{"compound": "hexagonal gallium nitride", "system": "(Ca_Ga + S_N) complex, charge +1, spin 1/2, about Cs symmetry, nucleus: Ga with 4 N at 1.93 to 1.95 Å, 3.34 Å from the atom with the most spin", "method": "r²SCAN on HSE06 geometries", "remark": "the isotropic part lacks core polarization; in a test radical the isotropic part was over 25% off the all-electron value", "gallium-69 contact hyperfine constant [MHz]": -14.2, "dipolar hyperfine coupling T(⁶⁹Ga) (A∥ = A_iso + 2T) [MHz]": 0.56}